DFT results

When Ba$_2$AgAs [R$\bar{3}$m] is calculated with DFT-LDA, the Debye temperature derived from elastic moduli is 157.7 K.

When YRhH$_6$ [R$\bar{3}$m] is calculated with DFT (PBEsol), the Debye temperature derived from elastic moduli is 519.2 K.

We ran DFT (PBEsol) on SrCaTe6 [P-4] and found that its Debye temperature derived from elastic moduli is 189.5 K.

When Sc$_2$IrPd [P4/mmm] is calculated with HSE06 hybrid DFT, the Debye temperature derived from elastic moduli is 326.4 K.

We ran DFT (PBEsol) on Ba$_2$ZrGeO$_6$ [Fm$\bar{3}$m] and found that its Debye temperature derived from elastic moduli is 547.0 K.

We ran DFT (PBEsol) on MoCuNi$_2$ [I$\bar{4}$m2] and found that its Debye temperature derived from elastic moduli is 383.9 K.

When GaNbO4 [P2/c] is calculated with DFT (PBEsol), the Debye temperature derived from elastic moduli is 553.5 K.

When LuInSe$_2$ [R$\bar{3}$m] is calculated with DFT (PBEsol), the Debye temperature derived from elastic moduli is 215.2 K.

When In$_6$P$_5$N [C222] is calculated with PET-MAD-S 1.6 (machine-learned potential), the Debye temperature derived from elastic moduli is 300.7 K.

When Nb$_2$WMo [P4/mmm] is calculated with DFT (PBEsol), the Debye temperature derived from elastic moduli is 355.9 K.

When La$_2$Zr$_2$O$_5$Te$_2$ [I4/mmm] is calculated with DFT (PBEsol), the Debye temperature derived from elastic moduli is 328.7 K.

When La$_2$Sn$_3$SiSb$_2$ [Fmmm] is calculated with PET-OMat-S (machine-learned potential), the Debye temperature derived from elastic moduli is 213.9 K.

When ZnBe$_4$S$_2$Se$_3$ [Imm2] is calculated with DFT (PBEsol), the Debye temperature derived from elastic moduli is 456.5 K.

When Ir$_4$Bi$_4$TeSe$_3$ [R3] is calculated with optB88-vdW, the Debye temperature derived from elastic moduli is 269.1 K.

We ran DFT (PBEsol) on Sr2AsCl [R-3m] and found that its Debye temperature derived from elastic moduli is 232.5 K.

When Ca2ZnAl [Cmcm] is calculated with DFT (PBEsol), the Debye temperature derived from elastic moduli is 317.5 K.